Calculated properties

trigonal GaAlN₂ (No. 156), -1% uniaxial strain along [11-20]; DFT-HSE06; computed band-gap energy 4.20 eV
In2GaAs3 (C2221); DFT-PBE; mass density 5.264 g/cm3; average nearest-neighbor distance 2.563 Å; cell length a 6.057 Å; b-axis lattice constant 18.09 Å; lattice constant c 6.037 Å; mean distance between the arsenic site and the 4 closest atoms 2.618 Å
trigonal Al₃As₂Sb (No. 156), -4.5% biaxial strain in the (11-20) plane, other dimensions held; DFT-PBE; average nearest-neighbor distance 2.434 Å; shortest Al nearest-neighbour distance 2.402 Å; d_max from Al to its first coordination shell 2.586 Å
orthorhombic HfFe₆Ga₆ (No. 71); WC; near-Fermi-level density of states (DOS, window half-width ≈ 0.4 eV) 0.562 states/eV per atom; spin polarization P close to the Fermi level -29.67 %; largest local magnetic moment (spin contribution) 1.818 μB
HfSn3S2Se6 (P3m1), -0.8% biaxial strain in the (0001) plane; PBE+D3(BJ); electron effective mass 0.45 m0
orthorhombic MnFePt (No. 42), on the lattice of MnFeNi; DFT-PBE; magnetization M 0.00 μB/atom
monoclinic AsB₃O₆ (No. 5), +1% uniaxial strain along [001]; DFT-r2SCAN; cell length a 6.976 Å; b-axis lattice constant 5.076 Å; lattice constant c 6.343 Å; mass density 3.122 g/cm3; average nearest-neighbor distance 1.410 Å; shortest As nearest-neighbour distance 1.769 Å
trigonal Al₃PAs₂ (No. 156), at 3 GPa; r2SCAN+D3(BJ); computed minimum vertical band gap 2.936 eV